Computed values

Within BSE on r2SCAN, ZrGe₂O₆ [P-31m] is found to have an O K-edge linear dichroism of 1.30 Mb and an energy of the first O K-edge peak below the conduction band minimum (BSE) of 0.6 eV.
Ni₂MnTi₃(PO₄)₆ [R3] was studied in r2SCAN+U, where its calculated direct gap Eg^dir equals 1.19 eV.
Hg₂BeTe₃ [Cc] was studied in r2SCANh, where its calculated direct gap Eg^dir equals 1.20 eV, its calculated SOC-corrected band gap equals 0.95 eV, its crystal density equals 7.27 g/cm3 and its energy relative to the most stable decomposition products equals 22 meV per atom.
Cd₄BeTe₅ [I-4] was studied in r2SCAN+rVV10, where its a-axis lattice thermal conductivity at room temperature (r2SCAN, phonon BTE) equals 3.80 W m⁻¹ K⁻¹, its lattice thermal cond. κ_latt ∥ b (T = 300 K, r2SCAN, Boltzmann eq.) equals 3.80 W m⁻¹ K⁻¹, its c-axis phonon thermal conductivity κph at room temperature (Boltzmann transport equation, r²SCAN meta-GGA) equals 3.26 W m⁻¹ K⁻¹, its MFP below which phonons contribute 50% of κ_lat at room temperature (r²SCAN, BTE) equals 175.3 nm, its κL (avg., isotopically pure, 300 K, r2SCAN-BTE) equals 3.65 W m⁻¹ K⁻¹ and its r2SCAN BTE 4ph share of heat-carrying phonon scattering at room temperature equals 17.9 %.
Ca₂VO₃ [P-3m1] was studied in r2SCAN+U, where its compression modulus equals 137 GPa.
Within r2SCAN, BeZnGe2As4 [I-4] is found to have a mean atomic volume of 21.2 Å³ per atom.
The (31-1) face of Sc₃Te₂Se₂ [C2/m] was studied in r2SCAN, where its work function Φ equals 3.98 eV.
Within r2SCAN+rVV10, the (010) face of AgGaTeSe [Cc] is found to have an ionisation energy of 5.61 eV.
Within perturbation theory (r2SCAN), galena (PbS) [Fm-3m] is found to have a high-frequency dielectric constant used as input to AMSET of 14.0.
potassium metavanadate [Pbcm] was studied in r2SCAN+U, where its compression modulus equals 32 GPa. As measured, it has a bulk modulus of 84.7 GPa (single crystal, linear P-V fit, diamond-anvil single-crystal XRD).
Within r2SCAN, MnFe₂Ga₃ [P4/mmm] is found to have a largest site-resolved magnetic moment of 3.57 μ_B, a saturation magnetic polarisation Js of 0.00 T, a Fermi-level spin polarization magnitude of 0.00 % and an energy change from FM to the most stable non-FM ordering of -128.6 meV per magnetic atom.
Within r2SCAN, CdZn₂Te₃ [Cc] is found to have a calculated direct gap Eg^dir of 1.52 eV.
orthorhombic Sr2Si [Pnma] (temperature: 900, carriers: electrons, doping: 19) was studied in r2SCAN, where its longitudinal elastic modulus (AMSET input) equals 56 GPa.
CuGaGeS₄ [I-4] was studied in r2SCAN, where its strongest IR peak position equals 342 cm⁻¹, its IIR of the most intense line equals 724 km/mol per formula unit, its total IR intensity per unit volume equals 12.92 km/mol per Å³, its relative contribution of the strongest band to the total infrared intensity equals 40 % and its highest Γ-point phonon frequency without LO–TO splitting equals 383 cm⁻¹.
Fe₁₃Pt₃ [Pm-3m] was studied in r2SCAN, where its shear modulus equals 75 GPa and its modulus of elasticity equals 200 GPa.
The (111) surface of antifluorite Mg2Ge [Fm-3m] was studied in r2SCAN, where its ionisation energy equals 3.32 eV.
Within r2SCAN, Fe₃Ni₅ [Cmmm] is found to have a largest site-resolved magnetic moment of 3.09 μ_B, a saturation magnetic polarisation Js of 1.64 T, a Fermi-level spin polarization magnitude of 51 % and an energy change from FM to the most stable non-FM ordering of 82 meV per magnetic atom.
Within r2SCAN+rVV10, CaHg₂Se₃ [Imm2] is found to have a crystal density of 6.07 g/cm3, an energy relative to the most stable decomposition products of 162 meV per atom and a cohesive energy Ec of 2.75 eV atom⁻¹.
The (110) face of wurtzite-derived orthorhombic zinc tin nitride [Pna2₁] was studied in r2SCAN, where its surface energy σ equals 1.56 J/m^2.
Ca₆N₃IBr₂ [P-3m1] was studied in r2SCAN, where its mean atomic volume equals 21.1 Å³ per atom.
Within r2SCAN+rVV10, the (401) face of SbAs₃Te₆ [Cm] is found to have a surface energy σ of 0.22 J/m^2.
Within r2SCAN+rVV10 with independent particles and HSE06's gap, at long wavelengths, Li2BaTe2 [I4/mmm] is found to have a static birefringence Δn (IPA) of 0.050 and a long-wavelength refractive index (IPA) of 2.43.
Within r2SCAN, zinc tellurite [Pbca] is found to have a magnetic moment of 0.00 μB per atom.
Within phonons at Γ and the response to a field (r2SCAN+rVV10), CsAgTe2 [C2/m] is found to have a static dielectric constant used in AMSET of 11.6 and an effective polar optical phonon energy of 10 meV.